compound  space group  method  remark  formation energy referenced to the P4mm phases of PbTiO3 and BaTiO3 [meV atom⁻¹]
Ba3PbTi4O12  I4mm  r2SCAN meta-GGA  doubtful: it includes the strain energy of another functional's geometry  3.229
BaPbTi2O6  I4mm  DFT (PBEsol)  doubtful: the cell and its end members may not have kept one structure  1.812